Calculated properties

At the PBEsol level, KAgPtF₆ in #149 shows a static k value of 6.4.